Simulation summary

Σ3 (112)[1-10] symmetric tilt grain boundary in fluorite CoSi2
functional: GGA-PBEsol
remark: not checked against measurements; may include another fault beside the boundary; a lower structure may exist
work of separation: 3.69 J/m²

aqueous equilibrium [Hf(H2O)8]⁴⁺ + F⁻ ⇌ [HfF(H2O)7]³⁺ + H2O
functional: LC-ωPBE-D3(BJ)/SMD//B3LYP-D4 with no outer waters
remark: the same calculation in ωB97M-V/SMD missed its lab check; the method's mean absolute error on like measurements is 8.8 log units
log10 of the binding constant at 25 °C: 26.6

gas-phase ion-pair formation e⁻ + InMe3 → InMe2⁺ + CH3⁻ + e⁻
functional: r2SCAN-D4//ωB97X-D3(BJ)
remark: not checked against measurements
thermochemical threshold energy at 0 K: 8.44 eV

adsorbate-free W (110) facet, surface W atom (bonded to 10 W, and to 2 N of the adsorbate; level with the adsorbate-free surface's top heavy atom; one of 2 alike) beside intact adsorbed N2, adsorption density 0.88 nm⁻²
functional: PBEsol ΔSCF on r2SCAN+rVV10 geometries
remark: its lab check passed, but had no case like this
core-level W 4f7/2 binding energy (from the Fermi level, calibrated to one measured line): 31.50 eV
core-level W 4f7/2 binding-energy shift (relative to the substrate's own line): 0.11 eV

NiAl(110)/Ru(0001) coincidence interface containing interstitial nitrogen, 1 solute per 0.93 nm², 8:15 surface unit cell match, twist angle 30°, Ru strain -0.2% and -2.2%
functional: RPBE
remark: not checked against measurements; an idealized interface, with no sites tried inside the Ru
segregation energy from an interstitial site in bulk NiAl (negative if bound) (most stable site): -1.01 eV

monoanion [Si(C6H4O2)2(OH)]⁻ in water solution, trigonal bipyramidal, singlet, ligand bound by 4 phenolic O; ligand, in any protonation state: catecholate
functional: ωB97M-V/SMD//B3LYP-D4 with no outer waters
HOMO energy: -7.845 eV
LUMO energy (may be a diffuse state): 0.873 eV
continuum solvation energy: -212.1 kJ/mol
dipole moment (about the center of mass): 2.59 D

bare Si(100) p(2x2) slab with tilted dimers, one impact of a neutral 5 eV Cl atom, normal incidence, impact parameters 1.79 Å to top-layer Si and 0.84 Å to Si at depth 1.4 Å, slab at 0 K, depth measured from the topmost host atom, positive inward
functional: r2SCAN molecular dynamics
remark: one trajectory, not a mean
depth of the projectile (at 1.3 fs): -3.33 Å
depth of the projectile (at 12.4 fs): -2.70 Å
depth of the projectile (at 22.9 fs): -2.06 Å
depth of the projectile (at 32.8 fs): -1.43 Å
depth of the projectile (at 43.2 fs): -0.82 Å
depth of the projectile (at 45 fs): -0.73 Å

amorphous InGaZnO4 generated with a cooling rate of 270 K/ps, O atom (bonded to 3 Zn; to 4 Zn without the defect; 2.85 Å from the defect) at interstitial H (charge +1; as a hydroxyl; nearest metals Zn at 2.4 Å, Zn at 2.5 Å, Zn at 2.6 Å, Ga at 2.6 Å and In at 2.6 Å)
functional: HSE06 on r2SCAN geometries
remark: such values missed their lab check; a learned potential made the glass
quadrupole coupling C_Q of ¹⁷O: 5.71 MHz

amorphous Si3N4 with 4.3 F and 4.3 NH per nm², etch step (*N)2SiF2 + H2O(g) → (*N)SiF2(OH) + *NH (H2O breaking the Si-N back bond; once the site has reacted with 1 HF), initial first coordination shell of one Si: F at 1.58, 1.58 Å and N at 1.73, 1.74 Å, in-plane cell area 1.16 nm²
functional: HSE06-D3(BJ)//r2SCAN+rVV10
remark: r2SCAN+rVV10 missed its lab check on barriers; its edge-sharing tetrahedra may be unusually reactive; one patch of a glass that a learned potential made; one site of one small amorphous model; the surface is metastable, as it has a lower form
activation barrier (from the adsorbed state): 1.51 eV
transition-state energy (relative to the separated reactants): 1.03 eV
reverse barrier: 1.66 eV

Al–N bond cleavage in Al(OH)2(H2O)-NHAl(OH)2(H2O) (a cluster model of AlN) by Cl⁻ in aqueous solution, explicit solvation by 3 further H2O, 1 mol dm⁻³ etchant, mechanism in which the metal first coordinates the new ligand
functional: ωB97M-V/C-PCM//B3LYP-D4
remark: this method missed its lab check; in ωB97M-V/SMD it lies below a neighboring minimum, so is no barrier from that side; includes the metal's uptake of water; the metal may hold too few waters; forms with a further bridge, which can be much lower, were left out
Gibbs energy of the first transition state relative to the separated reactants (Al-Cl forms, 25 °C): 8.2 kJ/mol

MeSO3H adsorbed on bare β-Mo2N(001), molecular adsorption, coverage 0.69 nm⁻²
functional: vdW-DF2
remark: the same calculation in r2SCAN+rVV10 missed its lab check; the surface is metastable, as it has a lower form; at best metastable, as a reacted form is lower in r2SCAN+rVV10
adsorption energy (negative if bound): -0.99 eV

TiN (100), bare, reaction Si(nPr)(OMe)3 → C6H15O3Si* + H* (by C-H scission, with the H going to the surface's N; Si(nPr)(OMe)3 = trimethoxy(propyl)silane), lateral cell area: 1.16 nm²
functional: rev-vdW-DF2//r2SCAN+rVV10
remark: not checked against measurements
reaction energy (from the separated reactants to the adsorbed products): -0.64 eV

undercoordinated In with one dangling bond, two bonds to As and one to O near the interface of HfO2-capped, In-terminated InAs(001), 0.3 Å into the InAs from interface 1, the upper cation-terminated (001) face of InAs against HfO2, total charge +1, reaction: In-H + H on an anion → bare In + H2
functional: HISS + transition-state theory with a kT/h prefactor
remark: one path at one site in one model; the atom ends bonded to another, not bare; an end point may not be fully relaxed; not checked against measurements
log10 of the zero-point-corrected reverse rate per second (at 125 °C): 10.7
log10 of the zero-point-corrected reverse rate per second (at 400 °C): 11.9

gas-phase dissociative ionization e⁻ + ZnMeI → ZnI⁺ + CH3 + 2 e⁻
functional: ωB97M-V//ωB97X-D3(BJ)
remark: not checked against measurements
thermochemical threshold energy at 0 K: 11.37 eV

unsupported (-111) nanosheet comprising 6 cationic layers of m-ZrO2 (P21/c), bare, doped with 1 Ge for Zr per 44 Å² cell, dopants in the middle layers
functional: one-shot HSE06 on r2SCAN+rVV10 orbitals and geometries
remark: not checked against measurements
solution energy (taking up rutile GeO2 and giving off monoclinic ZrO2): 1.107 eV per Ge

monoclinic ZrO2 [P21/c], Hf on Zr's site next to interstitial O, charge +2, C1 symmetry
functional: r²SCAN
mean distance from O to 2 O neighbours (for the defect's O): 1.476 Å
net spin moment: 0 μB

(112) surface of tetragonal (P42/nmc) HfO2, indexed on the primitive cell, with water at a chemical potential of -1.0 eV from a free molecule's energy at 0 K, lowest termination found
functional: r2SCAN+rVV10
remark: this method missed its lab check
surface energy: 1.19 J/m²

vacancy left by removing one Zr atom from the Si/Zr-terminated (211) surface of CuAl2-type Zr2Si, non-reconstructed surface, lowest-γ termination
functional: GGA-PBEsol
remark: the same calculation in r2SCAN missed its lab check on pure metals' adatoms; its lowest form is Si vacancy plus Si on Zr's site; a lower path may exist; this ideal face wouldn't be stable in equilibrium
migration barrier (across [-111]): 3.02 eV
activation energy of diffusion, formation plus migration (across [-111], stoichiometric crystal at 300 °C): 3.36 eV
migration barrier counted from the lowest metastable state on its path (across [-111]): 2.61 eV

a-Al2O3 surface at a coverage of 7.2 F nm⁻², etch step HBr(g) → Br (on 1 Al) + H (on 1 O) (HBr splitting its H-Br bond, starting over Al and O), periodic slab with a lateral area of 1.11 nm²
functional: r2SCAN+rVV10
remark: one patch of a glass that a learned potential made; the surface is metastable, as it has a lower form
zero-point correction to the activation barrier (from the adsorbed state): -0.05 eV
zero-point correction to the transition-state energy (relative to the separated reactants): -0.01 eV
zero-point correction to the adsorption energy before reaction: 0.04 eV

wurtzite Al0.67Sc0.33N(0001) film sandwiched between two Al(111) electrodes under short-circuit boundary conditions, 8 cation planes thick, ordered alloy with zigzag chains of the rarer cation, fcc Al strained to fit the film, abrupt single-domain model, with 1/3 H added for each outermost cation at its top interface, polarized toward the top interface, planes counted from the interface that the polarization points away from
functional: r2SCAN+rVV10
remark: not checked against measurements; an electrode reconstructed
out-of-plane polar cation-anion offset in cation plane 1: 0.49 Å
out-of-plane polar cation-anion offset in cation plane 2: 0.50 Å
out-of-plane polar cation-anion offset in cation plane 3: 0.51 Å
out-of-plane polar cation-anion offset in cation plane 4: 0.51 Å
out-of-plane polar cation-anion offset in cation plane 5: 0.50 Å
out-of-plane polar cation-anion offset in cation plane 6: 0.49 Å

WC [P-6m2], Ag on C's site, rich limits set by the pure elements or spontaneous vacancies, ignoring other compounds
functional: optB86b-vdW on r2SCAN geometries
remark: not checked against measurements
solution energy (W-rich, Ag from bulk Ag): 9.46 eV
solution energy (C-rich, Ag from bulk Ag): 9.95 eV

gaseous W(NtBu)2(NMe2), name: bis(tert-butylimido)(dimethylamido)tungsten
functional: binary-encounter-Bethe (BEB) theory on Hartree-Fock orbitals with an ωB97M-V threshold
remark: not checked against measurements; Hartree-Fock's electronic state may differ from DFT's
peak total electron-impact ionization cross section: 37.0 Å²
electron energy at the peak of the ionization cross section: 76 eV

non-crystalline SiO2 with 4.1 surface OH groups per square nanometer, HfCl4 adsorbed on a full inhibitor layer of trimethoxy(phenyl)silane (bound by SiPh(OMe)3 + H* → SiC8H11O2* + CH4O; 2.1 per nm²), lateral cell area: 1.45 nm²
functional: rev-vdW-DF2//r2SCAN+rVV10
remark: not checked against measurements; one patch of a glass that a learned potential made; the slab has a lower form
molecular adsorption energy (negative if bound): -1.06 eV

interstitial H in non-crystalline In2O3, N = 180 atoms, sample 3, E_F − E_CBM = 0, with respect to ½H2
functional: HSE
remark: a learned potential made the glass; the activation energy is too high, to judge by measurements
lowest formation energy plus long-range migration barrier (charge +1): -0.34 eV

gaseous SiCl2(AsH3), name: (arsine)dichlorosilicon
functional: binary-encounter-Bethe (BEB) theory on Hartree-Fock orbitals with an ωB97M-V threshold
remark: not checked against measurements
peak total electron-impact ionization cross section: 14.7 Å²
electron energy at the peak of the ionization cross section: 62 eV

monoanion [MoO3(C9H6NO)(H2O)]⁻ in water solution, distorted octahedral, singlet, ligand bound by 1 phenolic O and 1 ring N; ligand, in any protonation state: 8-hydroxyquinolinate
functional: ωB97M-V/SMD//B3LYP-D4 with no outer waters
Wiberg bond order from Mo to the ligand's phenolic O: 0.40
Wiberg bond order from Mo to the ligand's ring N: 0.25
lowest Wiberg bond order from Mo to oxo: 1.46
highest Wiberg bond order from Mo to oxo: 1.53
Wiberg bond order from Mo to water: 0.13

antipolar orthorhombic (Pbca) HfO2 with Ce on 12.5% of the cation sites, with the dopants filling adjacent cation planes in turn, normal to the polar phase's a axis, stress-free, Hf28Ce4O64 cell
functional: r²SCAN
shortest edge of the pseudocubic cell: 5.063 Å
middle edge of the pseudocubic cell: 5.110 Å
longest edge of the pseudocubic cell: 5.277 Å

reaction CH3C(C)CHC(C)CH2* + O* → CH3C(C)CHC(C)CH* + OH* on the Ru(0001) surface
functional: r2SCAN+rVV10//rev-vdW-DF2
remark: not checked against measurements
reaction energy (each species adsorbed separately): 1.01 eV

wurtzite AlN with 33.3% Lu on the cation sublattice, (0001) film, +2% epitaxial strain, one Al32Lu16N48 SQS supercell
functional: r2SCAN+rVV10
volume per cation site: 24.66 Å³
c/a ratio: 1.478
mean internal parameter u: 0.4032
mean in-plane stress (positive if tensile): 5.3 GPa

adsorbate-free Rh (111) facet, surface Rh atom (bonded to 9 Rh, and to Br of the adsorbate; level with the adsorbate-free surface's top heavy atom; one of 6 alike) beside reacted Br2 (split into 2 × Br (on Rh)), adsorption density 1.01 nm⁻²
functional: RPBE ΔSCF on r2SCAN+rVV10 geometries
remark: other products may be lower
core-level Rh 3d5/2 binding energy (from the Fermi level, calibrated to one measured line): 306.88 eV
core-level Rh 3d5/2 binding-energy shift (relative to the substrate's own line): -0.34 eV

bare rutile TiO2(110), C atom (in C6H18HfN3; bonded to 3 H and N; one of 6 alike) of the adsorbed product of the step Hf(NMe2)4 → Hf(NMe2)3* + NMe2*, coverage 0.87 per nm²
functional: r2SCAN on r2SCAN+rVV10 geometries
remark: the product may have lower forms
Bader charge of C (ground state): 0.33 e
Bader charge of C (with the core hole, counting its charge): -0.79 e
adsorbate's gain of Bader electrons with the core hole (which overstates the charge transfer): 0.20
range of the initial-state C 1s shifts over the like atoms (highest less lowest): 0.41 eV

an SnS-type monolayer of SnTe, at +2% biaxial strain, in a form with no polar shift, on the polar form's lattice
functional: GGA-PBEsol
remark: not checked against measurements
energy relative to the polar form: 2.58 meV per 4-atom cell